Simulation summary

Formula; Symmetry; Method; Volume per atom [Å³/atom]
Y6Zn4InGa; C2/m, monoclinic; PBEsol; 22.5